First-principles data

amorphous indium gallium zinc oxide with an atomic ratio of In:Ga:Zn = 4:2:3, O atom (bonded to 2 In and 1 Ga; 3.18 Å from the defect) at an O vacancy with one H 3.5 Å away (charge -1; as H on metal; the missing O was bonded to 3 In and 1 Zn; the metals nearest to the vacant site are In at 1.9 Å, In at 2.2 Å, In at 2.2 Å, In at 2.4 Å and Zn at 2.9 Å) by r2SCAN meta-GGA (remark: such values missed their lab check; a learned potential made the glass; it may ionize in a larger cell; metals trap two of the electrons, and in HSE06 such forms are almost never as stable as charge +1) -> electric quadrupole coupling constant C_Q of the O-17 nucleus 4.00 MHz, asymmetry parameter η of the electric field gradient tensor 0.73
CuAu-I ordered InGaAs2 (P-4m2), Re on Ga's site, net spin 1 μB at charge +1 and 0 μB at charge 0 by HSE06 + one-dimensional multiphonon theory (remark: other routes probably dominate; such values missed their lab check badly, and real capture can be far faster) -> direct MPE electron capture cross section at 300 K (initial charge +1) 7.9e-21 cm², direct MPE electron capture cross section at 150 K (initial charge +1) 5.3e-21 cm², direct MPE electron capture cross section at 450 K (initial charge +1) 9.2e-21 cm², electron capture coefficient C_n at 300 K by direct multiphonon capture, initial charge state +1 4.7e-13 cm³/s, thermal activation energy of σ_n near 300 K, electron capture at q = +1 0.01 eV, direct multiphonon hole capture cross-section at 300 K, charge state 0 3.7e-22 cm²